Ti2MoTe6 (P-6m2) was studied in PBE0-1/3 (remark: doubtful: the step to a band edge, which was taken from another method's bands, may not hold here), where its theoretical band gap equals 1.31 eV.